When the band of the antisymmetric C-H stretch of CH3 bonded to O (6 modes per cell) at the reacting site after the step O-H* + Si(nPr)(OMe)3 → O-Si(OMe)3* + C3H8 on Q³ α-cristobalite SiO₂(101) surface (4.9 SiOH nm⁻²) (1.6 nm² cell) is calculated with DFT (PBEsol) (remark: not checked against measurements; the product may have lower forms), the integrated IR absorption intensity per cell, polarised along the surface normal is 21 km/mol.